Computed values

| Compound | Space group | System | Functional | G0W0-corrected r2SCAN minimum direct band gap [eV] | Energy difference between the lowest direct and fundamental quasiparticle gaps (G₀W₀, r²SCAN starting point) [eV] |
|---|---|---|---|---|---|
| PbRb2Sn | C2/c, #15 | start: r²SCAN | G0W0@r2SCAN | 1.49 | 0.20 |
| ordered Rb3AsTe0.5Se1.5S2 | P-1, #2 | - | G0W0@r2SCAN | 3.44 | 0.02 |